1. extra O atom at an interstitial site near the amorphous La2O3/amorphous SiO2 interface, 1.8 Å deep in the amorphous La2O3 measured from interface #1, number of La bonds 4 for charge +2 e and 4 for charge -2 e: hybrid DFT (HSE06) (remark: one site in one model; the defect moves or rebonds away from this site) net spin moment (charge state 0) 0.00 μB, length of the O atom's shortest bond, to La (charge state 0) 2.249 Å, intrinsic atomic orbital (IAO) charge of the O atom (charge state 0) -0.74 e
2. H abstraction from HCOOH* forming COOH* and H* on Ir(211) functionalized with 1.6 acac per nm², 1.82 nm² cell, acac: acetylacetonate: RPBE//rev-vdW-DF2 (remark: the layer has a lower arrangement that the search missed; counts from the reactant's rearranged layer; the top may be too high, as its layer is in a higher form than the reactant's; the search may have missed a lower arrangement of the layer; any barrier to entering the layer is left out) energy of the transition state relative to the gas-phase reactant 0.01 eV
3. m-HfO2, copper interstitial defect (Cu_i), charge state +1: HSE06 (partly with r²SCAN force constants) + T-matrix (remark: not checked against measurements; the defect's scattering is probably a little low; a charged defect's resonance can depend on the cell's size; the host's anharmonic force constants fit less well than usual; rough, as an atom is too loosely held to be harmonic) lowest resonant phonon-scattering frequency (sharp or broad, from the scattering phase shifts) 1.3 THz
4. substitutional Zn at a lattice site 1.7 Å below the ferromagnetic Ni(100) surface: rev-vdW-DF2 (remark: this method missed its lab check on pure metals) substitution energy (Zn taken from solid Zn, Ni returned to ferromagnetic solid Ni) -0.37 eV, segregation energy (from the like site 5.2 Å deep, negative if this site is favored) 0.08 eV
5. adsorbate-free 4H-SiC(11-20) surface, Cl atom (in ClH2Si; bonded to Si, and to Si of the surface) of reacted SiH2Cl2 (split into ClH2Si (on C and Si) and Cl (on Si)), coverage = 0.93/nm2: HSE06 ΔSCF on r²SCAN+rVV10 geometries (remark: not checked against measurements; other products may be lower) core-level Cl 2p3/2 binding-energy shift (relative to Cl bonded to Si in gaseous SiH2Cl2) -0.41 eV
6. pseudomorphic Si0.5Ge0.5/Si(001), Ge atom (bonded to 1 Si at 2.40 Å and 2 Ge at 2.44 to 2.58 Å; 2.1 Å from the defect's centre; 6.3 Å into the Si0.5Ge0.5 from the interface) at a Si vacancy (charge 0; 4.9 Å into the Si0.5Ge0.5 from the interface) in a stack: HSE06 ΔSCF (remark: atoms' shifts narrowly missed their lab check; one small model of the interface) core-level Ge 2p binding-energy shift (relative to the mean line inside the Si0.5Ge0.5 without the defect) -0.07 eV
7. clean (110)-oriented NiAl surface, Cl atom (bonded to W) of intact adsorbed WCl6, coverage = 1.08/nm2: r²SCAN ΔSCF on r²SCAN+rVV10 geometries (remark: its lab check passed, but had no case like this; partly dissociated, with a bond stretched by over 18%; may be in another magnetic state; at best metastable, as a reacted form is lower; a charge-transfer final state, so the main line may lie higher) core-level Cl 2p3/2 binding energy (from the Fermi level, calibrated to one measured line) 197.42 eV
8. V_O + 2H defect close to the HfO2/Si(001) interface, 2.7 Å deep in a-HfO2 from interface 1 (top (001) surface of Si): hybrid DFT (HSE06) (remark: one site in one model; a nearby site is lower; a lower state of another sort isn't counted; a lower structure may be missing; the passivant doesn't stay bonded at the defect; not checked against measurements) binding energy (positive if bound) relative to 2 free H atoms (Fermi level at the VBM of Si) 4.96 eV
9. polar orthorhombic (Pca21) ZrO2 with Mg on 3.12% of the cation sites and Ta on 6.25% of the cation sites, fully relaxed, one Zr29Ta2MgO64 SQS, uniform switching through the tetragonal P4_2/nmc structure: r²SCAN+rVV10 (remark: not checked against measurements) switching barrier 39.2 meV per formula unit, energy of the reversed state relative to the start, with the dopants left in place -0.8 meV per formula unit, spontaneous polarization (half the charge switched along c) 53.4 μC/cm²
10. AlN, germanium–hydrogen complex (Ge_Al–H_i), charge -1, spin 1/2, about Cs symmetry, nucleus: Ge with 1 H at 1.66 Å and 3 N at 2.01 to 2.10 Å, part of the defect and with the most spin: hybrid DFT (HSE06) (remark: this charge is never the stable one; the isotropic part lacks core polarization) principal ⁷³Ge hyperfine value (smallest in size) -968 MHz, principal ⁷³Ge hyperfine value (middle in size) -969 MHz, principal ⁷³Ge hyperfine value (largest in size) -983 MHz
11. GaN, aluminum–beryllium complex (AlGa–BeGa), charge 0, Cs symmetry, local vibrational mode: the 2nd highest of 8: DFT (r2SCAN) (remark: may lie within the host's longitudinal optical band) share of the mode's kinetic energy (on the defect's Be) 0.40, share of the mode's kinetic energy (on an N 1.73 Å from the defect's Be) 0.11, share of the mode's kinetic energy (on an N 1.72 Å from the defect's Be, the higher in share of 2 such) 0.08, share of the mode's kinetic energy (on an N 1.72 Å from the defect's Be, the lower in share of 2 such) 0.08, angle of the motion from the c axis (for the defect's Be) 90 degrees
12. amorphous In-Zn-O with In:Zn = 1:2, O atom (bonded to 1 In and 3 Zn; 2.75 Å from the defect) at an O vacancy holding one H (charge -1; as H on metal; the missing O was bonded to 1 In and 3 Zn; nearest metals Zn at 1.9 Å, Zn at 2.1 Å, In at 2.3 Å, Zn at 2.4 Å and Zn at 2.8 Å): LAK on r²SCAN geometries (remark: such values missed their lab check; a learned potential made the glass; it may ionize in a larger cell; metals trap two of the electrons, and in HSE06 such forms are almost never as stable as charge +1) quadrupole coupling C_Q of ¹⁷O 1.68 MHz